DFT results

* pristine TiN(100), reaction Mo(CO)6 → Mo(CO)5* + CO* at a full inhibitor layer of butylphosphonic acid (bound by BuPO3H2 → PC4H10O3* + ½ H2; 5.6 per nm²), less one molecule per cell,, at a gas pressure of 10 Pa, in a 1.78 nm² simulation cell: transition-state theory on rev-vdW-DF2//r2SCAN+rVV10 (remark: not checked against measurements; a surface atom is drawn up, over an unknown barrier; from a constrained structure, not a true saddle; its electronic state is in doubt; the final products' energy is unknown; with estimated vibrations) log10 of the net rate per site in s⁻¹, ignoring competing reactions (150 °C) -71.6, log10 of the net rate per site in s⁻¹, ignoring competing reactions (250 °C) -58.3, log10 of the net rate per site in s⁻¹, ignoring competing reactions (350 °C) -49.3
* a-SiO2 with an OH site density of 4.1 sites/nm², (ethylcyclopentadienyl)(pyrrolyl)ruthenium adsorbed on a full inhibitor layer of (dimethylamino)trimethylsilane (bound by SiMe3(NMe2) + H* → SiC3H9* + C2H7N; 2.8 per nm²), less one molecule per cell,, 1.45 nm² supercell: ωB97M-V//r2SCAN+rVV10 (remark: not checked against measurements; one patch of a glass that a learned potential made; the slab has a lower form) molecular adsorption energy (negative if bound) -0.84 eV
* a-HfO2 with an OH site density of 6.7 sites/nm², reaction O-H* + Hf(NMe2)4 → O-Hf(NMe2)3* + HNMe2 (Hf(NMe2)4 = tetrakis(dimethylamido)hafnium) at a full inhibitor layer of butyltrihydroxysilane (bound by Si(nBu)(OH)3 + OH* → SiC4H11O3* + H2O; 4.2 per nm²), at a gas pressure of 10 Pa, in a 1.19 nm² simulation cell: transition-state theory on ωB97M-V//r2SCAN+rVV10 (remark: not checked against measurements; from a constrained structure, not a true saddle; one patch of a glass that a learned potential made; other bonds change too; the reference layer relaxed to a lower form; with estimated vibrations) log10 of the rate constant of the reaction from the adsorbed state in s⁻¹ (250 °C) -44.6
* clean W(110) surface, tetraisopropoxohafnium adsorbed on a full inhibitor layer of aniline (bound by aniline → C6H6N* + ½ H2; 2.7 per nm²), less one molecule per cell,, at a gas pressure of 10 Pa, in a 1.48 nm² simulation cell: transition-state theory on rev-vdW-DF2//r2SCAN+rVV10 (remark: not checked against measurements; with estimated vibrations) log10 of the equilibrium fractional coverage by the intact molecule, ignoring reactions (250 °C) -8.6
* hydrogen-passivated Si0.5Ge0.5(100)-(2×1) surface with a single H on every dimer atom, bis(ethylcyclopentadienyl)ruthenium adsorbed, at a gas pressure of 10 Pa, in a 1.22 nm² simulation cell: transition-state theory on r2SCAN+rVV10 (remark: not checked against measurements; one random arrangement of the alloy) log10 of the equilibrium fractional coverage by the intact molecule, ignoring reactions (250 °C) -7.7
* clean Ru(0001) surface, reaction C3H8ClSi* → CH2* + C2H6ClSi* at a full inhibitor layer of chlorotrimethylsilane (bound by SiMe3Cl → SiC3H8Cl* + ½ H2; 2.5 per nm²), 1.57 nm² supercell: RPBE//r2SCAN+rVV10 (remark: r2SCAN+rVV10 missed its lab check on layers' densities and losses; some of the layer's molecules broke further as it was packed) activation barrier 0.10 eV
* clean Cu(111) surface, reaction HfCl4 → HfCl3* + Cl* at a full inhibitor layer of p-toluidine (bound by toluidine → C7H8N* + ½ H2; 4.0 per nm²), at a gas pressure of 10 Pa, in a 1.48 nm² simulation cell: transition-state theory on rev-vdW-DF2//r2SCAN+rVV10 (remark: not checked against measurements; from a constrained structure, not a true saddle; the inhibitors move aside, over an unknown barrier; the product can fall back, so it assumes a further step that takes 1 s; the top may be a constrained point on the way into the layer; with estimated vibrations) log10 of the net rate per site in s⁻¹, ignoring competing reactions (150 °C) -12.9, log10 of the net rate per site in s⁻¹, ignoring competing reactions (250 °C) -12.7, log10 of the net rate per site in s⁻¹, ignoring competing reactions (350 °C) -12.6
* (0001) surface of β-Si3N4 bearing 6.0 Si-H bonds and 6.0 NH groups per square nanometer, reaction Si-H* + MoCl5 → Si-Cl* + MoHCl4, at a gas pressure of 10 Pa, in a 1.50 nm² simulation cell: transition-state theory on r2SCAN+rVV10 (remark: this method missed its lab check on sticking probabilities; includes a rearrangement of the surface; the adsorbed molecule has a nearly broken bond; with estimated vibrations) Arrhenius activation energy of the reaction from the adsorbed state (250 °C) 1.22 eV, log10 of the prefactor of the reaction from the adsorbed state in s⁻¹ (250 °C) 12.1, log10 of the rate constant of the reaction from the adsorbed state in s⁻¹ (250 °C) 0.3